Simulation summary

Zr5CoRu4 in P4/mmm by DFT-r2SCAN -> permittivity at 633 nm (ε1) 5.7, permittivity at 633 nm (ε2) 23